diffusion of the interstitial H along the Σ5 (001) twist grain boundary in diamond-cubic Si, charge state 0 by DD-PBE0 (remark: not checked against measurements) => segregation energy from the same defect in bulk Si (negative if bound) -0.66 eV